{"compound": "additional He atom in a-Ru50Ta50", "system": "in one cell, at the most stable site, with nearby atoms Ta 1.89, Ta 2.22, Ru 2.37 Å away, without zero-point energy", "method": "r²SCAN", "remark": "not checked against measurements; a learned potential made the glass", "solution energy at the most stable site (per atom, from He gas) [eV]": 2.85}
{"compound": "an extra He atom in amorphous WN", "system": "in one cell, at the most stable site, with nearby atoms N 2.18, N 2.20, N 2.40, W 2.68, W 2.81, W 2.93, W 3.00, W 3.01, W 3.07, W 3.10, W 3.28, W 3.40 Å away, without zero-point energy", "method": "PBEsol on rescaled r2SCAN geometries", "remark": "not checked against measurements; a learned potential made the glass", "solution energy at the most stable site (per atom, from He gas) [eV]": 0.80}
{"compound": "additional B atom in a-Al60Ti40", "system": "mean over cells, without zero-point energy", "method": "RPBE on rescaled r2SCAN geometries", "remark": "not checked against measurements; a site's energy may be too low, if the glass itself settled; a most stable site has a host atom moved to another place, and a lower one may have been missed; a learned potential made the glass", "solution energy at the most stable site (per atom, from α-rhombohedral B) [eV]": -0.80, "activation energy of diffusion [eV]": 1.86}
{"compound": "additional F atom in a-Ir45Ta55", "system": "in one cell, at the most stable site, with nearby atoms Ta 2.12, Ta 2.13, Ta 2.15, Ta 2.67 Å away, without zero-point energy", "method": "RPBE on rescaled r2SCAN geometries", "remark": "not checked against measurements; a learned potential made the glass", "solution energy at the most stable site (per atom, from F2 gas) [eV]": -2.32}
{"compound": "an extra H atom in amorphous Ti47N33O20", "system": "in one cell, at the most stable site, with nearby atoms Ti 2.00, Ti 2.00, Ti 2.02, Ti 2.40 Å away, without zero-point energy", "method": "PBEsol on rescaled r2SCAN geometries", "remark": "not checked against measurements; a learned potential made the glass", "solution energy at the most stable site (per atom, from H2 gas) [eV]": -0.75}
{"compound": "an extra Cl atom in amorphous Ta4N", "system": "in one cell, at the most stable site, with nearby atoms Ta 2.47, Ta 2.54, Ta 2.64, Ta 2.64, Ta 2.70 Å away, without zero-point energy", "method": "RPBE on rescaled r2SCAN geometries", "remark": "not checked against measurements; a most stable site has a host atom moved to another place, and a lower one may have been missed; a learned potential made the glass", "solution energy at the most stable site (per atom, from Cl2 gas) [eV]": 0.33}
{"compound": "an extra O atom in amorphous Ru50Ti50", "system": "in one cell, at the most stable site, with nearby atoms Ti 1.99, Ti 2.04, Ti 2.06, Ti 2.07, Ru 2.15 Å away, without zero-point energy", "method": "r²SCAN", "remark": "not checked against measurements; a learned potential made the glass", "solution energy at the most stable site (per atom, from triplet O2 gas) [eV]": -4.50}
{"compound": "an extra F atom in amorphous Mo2C", "system": "in one cell, at the most stable site, with nearby atoms Mo 2.12, Mo 2.13, Mo 2.17, Mo 2.30 Å away, without zero-point energy", "method": "PBEsol on rescaled r2SCAN geometries", "remark": "not checked against measurements; a site's energy may be too low, if the glass itself settled; a most stable site has a host atom moved to another place, and a lower one may have been missed; a learned potential made the glass", "solution energy at the most stable site (per atom, from F2 gas) [eV]": -1.25}
{"compound": "additional C atom in a-Ta75Si25", "system": "in one cell, at the most stable site, with nearby atoms Ta 2.15, Ta 2.16, Ta 2.17, Ta 2.18, Ta 2.28, Ta 2.36 Å away, without zero-point energy", "method": "r²SCAN", "remark": "not checked against measurements; the glass itself settled at a site, which makes this unsure; a most stable site has a host atom moved to another place, and a lower one may have been missed; a learned potential made the glass", "solution energy at the most stable site (per atom, from diamond) [eV]": -1.94}
{"compound": "additional S atom in a-Ti35Al15N50", "system": "in one cell, at the most stable site, with nearby atoms Ti 2.32, Ti 2.43, Ti 2.52, Ti 2.55 Å away, without zero-point energy", "method": "r²SCAN", "remark": "not checked against measurements; the glass itself settled at a site, which makes this unsure; a site's energy may be too low, if the glass itself settled; a most stable site has a host atom moved to another place, and a lower one may have been missed; a learned potential made the glass", "solution energy at the most stable site (per atom, from triplet S2 gas) [eV]": -3.11}
{"compound": "additional Cl atom in a-Ta50C25N25", "system": "in one cell, at the most stable site, with nearby atoms Ta 2.49, Ta 2.53, Ta 3.08 Å away, without zero-point energy", "method": "RPBE on rescaled r2SCAN geometries", "remark": "not checked against measurements; a site's energy may be too low, if the glass itself settled; a most stable site has a host atom moved to another place, and a lower one may have been missed; a learned potential made the glass", "solution energy at the most stable site (per atom, from Cl2 gas) [eV]": -0.60}
{"compound": "additional Cl atom in a-Ta50Si20N30", "system": "mean over cells, without zero-point energy", "method": "PBEsol on rescaled r2SCAN geometries", "remark": "not checked against measurements; a site's energy may be too low, if the glass itself settled; a most stable site has a host atom moved to another place, and a lower one may have been missed; the glass itself settled at a site, which makes this unsure; a learned potential made the glass", "solution energy at the most stable site (per atom, from Cl2 gas) [eV]": -0.23}
{"compound": "an extra C atom in amorphous Ru37Ta37N26", "system": "mean over cells, without zero-point energy", "method": "PBEsol on rescaled r2SCAN geometries", "remark": "not checked against measurements; a cell of the glass isn't fully settled; a learned potential made the glass", "solution energy at the most stable site (per atom, from diamond) [eV]": -0.45}
{"compound": "an extra B atom in amorphous W2N", "system": "mean over cells, without zero-point energy", "method": "r²SCAN", "remark": "not checked against measurements; the glass itself settled at a site, which makes this unsure; a most stable site has a host atom moved to another place, and a lower one may have been missed; a cell of the glass isn't fully settled; a learned potential made the glass", "solution energy at the most stable site (per atom, from α-rhombohedral B) [eV]": -1.53}
{"compound": "additional H atom in a-Ta4N", "system": "mean over cells, without zero-point energy", "method": "RPBE on rescaled r2SCAN geometries", "remark": "not checked against measurements; a learned potential made the glass", "solution energy at the most stable site (per atom, from H2 gas) [eV]": -0.36}
{"compound": "an extra S atom in amorphous WN", "system": "in one cell, at the most stable site, with nearby atoms W 2.34, W 2.44, W 2.53 Å away, without zero-point energy", "method": "RPBE on rescaled r2SCAN geometries", "remark": "not checked against measurements; a learned potential made the glass", "solution energy at the most stable site (per atom, from triplet S2 gas) [eV]": -0.68}
{"compound": "an extra C atom in amorphous W2N", "system": "in one cell, at the most stable site, with nearby atoms W 2.11, W 2.14, W 2.15, W 2.21, W 2.21, W 2.21 Å away, without zero-point energy", "method": "PBEsol on rescaled r2SCAN geometries", "remark": "not checked against measurements; the glass itself settled at a site, which makes this unsure; a most stable site has a host atom moved to another place, and a lower one may have been missed; a learned potential made the glass", "solution energy at the most stable site (per atom, from diamond) [eV]": -0.95}
{"compound": "additional O atom in a-W50Si20N30", "system": "in one cell, at the most stable site, with nearby atoms W 1.94, W 1.96, W 2.01 Å away, without zero-point energy", "method": "RPBE on rescaled r2SCAN geometries", "remark": "not checked against measurements; a learned potential made the glass", "solution energy at the most stable site (per atom, from triplet O2 gas) [eV]": -2.30}
{"compound": "additional H atom in a-Ta50Si20N30", "system": "mean over cells, without zero-point energy", "method": "r²SCAN", "remark": "not checked against measurements; a learned potential made the glass", "solution energy at the most stable site (per atom, from H2 gas) [eV]": -0.19}
{"compound": "additional H atom in a-Cu60Zr40", "system": "in one cell, at the most stable site, with nearby atoms Zr 2.05, Zr 2.06, Zr 2.13, Zr 2.15 Å away, without zero-point energy", "method": "r²SCAN", "remark": "this method missed its lab check on diffusion barriers; a learned potential made the glass", "solution energy at the most stable site (per atom, from H2 gas) [eV]": -0.92}
{"compound": "additional Ar atom in a-TaN", "system": "in one cell, at the most stable site, with nearby atoms N 2.69, N 2.74, N 2.74, N 2.75, N 2.78, N 2.80, Ta 2.93, Ta 2.94, Ta 2.98, N 3.09, Ta 3.09, Ta 3.10, Ta 3.13, Ta 3.35, Ta 3.36, Ta 3.42 Å away, without zero-point energy", "method": "RPBE on rescaled r2SCAN geometries", "remark": "not checked against measurements; a most stable site has a host atom moved to another place, and a lower one may have been missed; a learned potential made the glass", "solution energy at the most stable site (per atom, from Ar gas) [eV]": 4.39}
{"compound": "additional C atom in a-Ti42Si8N50", "system": "in one cell, at the most stable site, with nearby atoms Si 1.92, Si 1.96, Ti 2.25, Ti 2.25, Ti 2.32, Ti 2.36 Å away, without zero-point energy", "method": "PBEsol on rescaled r2SCAN geometries", "remark": "not checked against measurements; a most stable site has a host atom moved to another place, and a lower one may have been missed; a learned potential made the glass", "solution energy at the most stable site (per atom, from diamond) [eV]": -0.20}
{"compound": "additional Cl atom in a-TaC", "system": "in one cell, at the most stable site, with nearby atoms Ta 2.57, Ta 2.62, Ta 2.73, C 2.79, Ta 2.81, C 2.85, C 2.89, C 2.94, Ta 3.15 Å away, without zero-point energy", "method": "RPBE on rescaled r2SCAN geometries", "remark": "not checked against measurements; the glass itself settled at a site, which makes this unsure; a cell of the glass isn't fully settled; a most stable site has a host atom moved to another place, and a lower one may have been missed; a learned potential made the glass", "solution energy at the most stable site (per atom, from Cl2 gas) [eV]": -0.92}
{"compound": "additional Ar atom in a-WN", "system": "in one cell, at the most stable site, with nearby atoms W 2.54, N 2.59, N 2.62, N 2.64, N 2.68, W 2.90, W 2.92, W 3.15, W 3.19 Å away, without zero-point energy", "method": "RPBE on rescaled r2SCAN geometries", "remark": "not checked against measurements; a most stable site has a host atom moved to another place, and a lower one may have been missed; a learned potential made the glass", "solution energy at the most stable site (per atom, from Ar gas) [eV]": 5.13}
{"compound": "additional B atom in a-Ta2N", "system": "mean over cells, without zero-point energy", "method": "PBEsol on rescaled r2SCAN geometries", "remark": "not checked against measurements; a most stable site has a host atom moved to another place, and a lower one may have been missed; a site's energy may be too low, if the glass itself settled; a learned potential made the glass", "solution energy at the most stable site (per atom, from α-rhombohedral B) [eV]": -1.64}
{"compound": "additional Cl atom in a-TiN", "system": "in one cell, at the most stable site, with nearby atoms Ti 2.37, Ti 2.46, Ti 2.53, Ti 2.61, N 2.67, Ti 2.77 Å away, without zero-point energy", "method": "r²SCAN", "remark": "not checked against measurements; the glass itself settled at a site, which makes this unsure; a most stable site has a host atom moved to another place, and a lower one may have been missed; a learned potential made the glass", "solution energy at the most stable site (per atom, from Cl2 gas) [eV]": -1.65}
{"compound": "additional O atom in a-W64B20N16", "system": "mean over cells, without zero-point energy", "method": "PBEsol on rescaled r2SCAN geometries", "remark": "not checked against measurements; a most stable site has a host atom moved to another place, and a lower one may have been missed; a learned potential made the glass", "solution energy at the most stable site (per atom, from triplet O2 gas) [eV]": -2.69}